Calculated properties

## EuBi2O4Br (P4/mmm), Ca substituting for Eu, 1 in 4
PBEsol results
substitution energy: 1.58 eV

## Cu2ZnSiSe2Te2 (Fmm2)
PBEsol results
calculated energy gap between occupied and unoccupied states: 0.027 eV

## Mg2SiO4 (P-3m1), Be substituting for Si, 1 in 6
r2SCAN results
M_tot per cell: 2 μB
largest local magnetic moment (spin contribution): 0.469 μB

## MgPb2SSe2 (P3m1), (11-20) surface, 8.2 Å film
SCAN+rVV10 results
VBM depth below vacuum: 5.18 eV

## (11-20)-oriented B5SbAs4 surface (R3m, rhombohedral), film 5.2 angstroms in thickness
PBEsol results
specific surface energy: 1.52 J/m2

## (010)-oriented Y2Al surface (Pnma, orthorhombic), film 7.6 angstroms in thickness
BEEF-vdW results
calculated energy gap: 0.00 eV

## ZrVMn4 (F-43m, cubic), neutral Zr monovacancy (v_Zr), simulation box of 24 atoms
r2SCAN results
remark: doubtful
density of states N(E) averaged over approximately EF ± 0.4 eV: 0.891 states/eV per atom
spin polarization near EF: 19.69 %
M_tot per cell: 15.5 μB
largest local magnetic moment (spin contribution): 1.968 μB

## (100)-oriented germanium(IV) sulfide surface (Fdd2, orthorhombic), film 6.4 angstroms in thickness
WC results
remark: doubtful: it includes the strain energy of another functional's geometry
specific surface energy: 0.40 J/m2

## (001)-oriented VSi2O6 surface (C2/c, monoclinic), film 7.5 angstroms in thickness
HSE06 results
remark: doubtful: the run may have ended in a false, metastable or unconverged electronic or spin state
density of states N(E) averaged over approximately EF ± 0.2 eV: 0.132 states/eV per atom
spin polarization near EF: 100 %

## Ta2V2C3 (P-1, triclinic), Hf on the Ta site (Hf_Ta), sublattice concentration 1/10
vdW-DF3-opt1 results
remark: doubtful: it includes the strain energy of another functional's geometry
substitution energy: -0.55 eV

## RbUAuSe3 (Cmcm, orthorhombic)
r²SCAN+SOC results
largest local magnetic moment (spin contribution): 2.043 μB

## TiTaO4, (010) surface slab, ~11 Å thick, indexed on the ordered crystal's axes, outermost O replaced by S
PBEsol results
WF: 5.18 eV

## Ga2PAs (R-3m), (11-20) surface, 9.8 Å film
LDA results
conduction band minimum below the vacuum level: 4.38 eV

## Sc3S2 (R-3m), (11-20) surface, 5.3 Å film
HISS results
calculated energy gap: 0.00 eV

## (11-20)-oriented LuAuSi surface (P-6m2, hexagonal), film 8.5 angstroms in thickness
PBEsol results
specific surface energy: 1.62 J/m2

## Sr2Ni3 (Immm, orthorhombic)
PET-OMat-S (machine-learned potential) results
Hill shear modulus: 26.00 GPa
polycrystalline Young's modulus (Hill): 66.67 GPa
Poisson's ratio (Hill): 0.282
longitudinal wave velocity of the polycrystalline aggregate: 3.883 km s⁻¹
isotropic aggregate VS: 2.139 km s⁻¹
Debye temperature derived from elastic moduli: 259.2 K